DFT results

According to r²SCAN+SOC, Sc4AuAg2Al (R-3m) has a cell volume per atom of 19.7 Å3/atom.
At the r2SCAN meta-GGA level, ordered Ga0.5Al0.5N (#8) (ε_biax = +0.75% in the (100) plane) shows a cell volume per atom of 11.0 Å3/atom.
At the DFT (PBEsol) level, Ba2Al3FeO8 (P3) shows a cell volume per atom of 15.1 Å3/atom.
At the DFT (PBEsol) level, Ga6InP7 (#160) shows a cell volume per atom of 20.8 Å3/atom.